Computed values

| Crystal | Space group | Case | Method | Result |
|---|---|---|---|---|
| BiSnTe3 | R-3 | (0001) surface | r2SCAN+rVV10 | E_surf 0.15 J/m² |
| Ti2V4O9 | P-3c1, trigonal | - | r2SCAN+U | formation energy -2.79 eV/atom |